Computed values

Task: estimate the B2GP-PLYP-D3(BJ)//ωB97X-D3(BJ) result for dissociative electron capture by ReI to give Re + I⁻ in the gas phase (remark: not checked against measurements; a ground state's spin is unsure).
Answer: minimum energy thermochemically required for the reaction at 0 K -0.95 eV

Task: estimate the HSE06 hybrid DFT result for polar orthorhombic (Pca21) ZrO2 with Al on 6.25% of the cation sites and F on 3.12% of the anion sites (stress-free, one quasi-random Zr30Al2O62F2 cell, single domain, axis 1 the long one and 3 along the polarization as counted from fluorite) (remark: not checked against measurements).
Answer: e33 -1.48 C m⁻², e31 -2.43 C m⁻², e32 -1.81 C m⁻², e15 -0.54 C m⁻² and e24 0.69 C m⁻²

Task: estimate the ωB97M-V/C-PCM//B3LYP-D4 result for the splitting of the SiH2-Si bond by OH⁻ at a (100)-type edge atom of a water-solvated ten-atom silicon cage with dangling bonds saturated by hydrogen (3 further explicit waters, etchant at 1 mol/L, an alternative to the lowest path found, direct path with no adduct) (remark: this method missed its lab check).
Answer: Gibbs energy of activation at 25 °C taken as the largest increase from the reactants or any preceding minimum 62.6 kJ mol⁻¹

Task: estimate the transition-state theory on HSE06-D3(BJ)//r²SCAN+rVV10 result for the reaction C4H12NSi* + H2 → C4H13NSi + H* at a full inhibitor layer of bis(dimethylamino)dimethylsilane (bound by SiMe2(NMe2)2 + H* → SiC4H12N* + C2H7N; 0.7 per nm²) on methyl-terminated amorphous SiO2 with residual OH (2.8 Si-CH3 and 1.4 OH per nm²), a model of SiOCH (1.45 nm² cell, gas at 10 Pa) (remark: r2SCAN+rVV10 missed its lab check on layers' densities and losses; one patch of a glass that a learned potential made; the slab may have a lower form).
Answer: log10 of net reaction events per site per second at 150 °C, disregarding competing reactions -28.5, log10 of net reaction events per site per second at 250 °C, disregarding competing reactions -22.6, log10 of net reaction events per site per second at 350 °C, disregarding competing reactions -18.6 and log10 of net reaction events per site per second at 450 °C, disregarding competing reactions -15.7